Computed values

hybrid DFT (HSE06) gives Ti3B2 [P4/mbm] a DOS near EF (about ±0.2 eV) of 0.836 states/eV per atom.
DFT (LDA) predicts that ZrCu2In [Fm-3m] (4 GPa) has a DOS near EF (about ±0.2 eV) of 0.309 states/eV per atom and a mean Fermi velocity ⟨vF⟩ of 7.186 10⁵ m/s.
hybrid DFT (HSE06) predicts that W3P [Pm-3n] has a DOS near EF (about ±0.2 eV) of 0.555 states/eV per atom.
optB88-vdW predicts that Y2CoPtC [P4/mmm] has a DOS near EF (about ±0.2 eV) of 0.475 states/eV per atom.
DFT-PBEsol gives MoInZn2 [P4/mmm] a DOS near EF (about ±0.2 eV) of 0.605 states/eV per atom, an isotropically averaged Drude plasma energy of 6.818 eV, an intraband plasma frequency ωp (E ∥ ab) of 7.404 eV, an ωp ∥ c of 5.462 eV, a direction-averaged resistivity scaling figure of merit (ρ0λ) of 8.112 10⁻¹⁶ Ω m² and a ρλ figure of merit for basal-plane transport of 7.159 10⁻¹⁶ Ω m².
DFT-PBEsol gives Zr3N2 [R-3m] a DOS near EF (about ±0.2 eV) of 0.558 states/eV per atom.
HSE12s+SOC predicts that BaRhCu2 [R3m] has a DOS near EF (about ±0.2 eV) of 0.371 states/eV per atom and a mean Fermi velocity ⟨vF⟩ of 6.665 10⁵ m/s.
hybrid DFT (HSE06) predicts that SrMg2InSn [I4mm] (+5.4% [110]/[001] shear strain) has a DOS near EF (about ±0.2 eV) of 0.224 states/eV per atom, a strain energy per atom of 8.782 meV atom⁻¹ and a shear stress τ of 1.838 GPa.